DFT results

Pt6La (space group R-3m, no. 166) by r2SCAN+rVV10 -> shear modulus μ 72 GPa, Young's modulus (Y) 194 GPa
BeZn3Se4 (space group P-43m, no. 215) by r2SCAN+rVV10 -> shear modulus μ 35 GPa, Young's modulus (Y) 89 GPa